DFT results

Crystal, Case, Method, Remark, Oxygen-17 quadrupolar coupling C_Q [MHz], EFG tensor asymmetry
InGaZnO4 in the amorphous phase, "O atom (neighbours Ga at 1.80 Å (which has 4 O), Zn at 1.87 Å (4 O), In at 2.20 Å (6 O); 3.53 Å from the defect) at an O vacancy (charge 0; the missing O was bonded to 1 Ga and 2 Zn; nearest metals Zn at 1.8 Å, Zn at 2.4 Å, Ga at 3.5 Å, Zn at 3.6 Å and Zn at 3.6 Å)", HSE06 on r²SCAN geometries, such values missed their lab check; a learned potential made the glass; it may ionize in a larger cell; includes a lasting rearrangement of the glass, 4.40, 0.81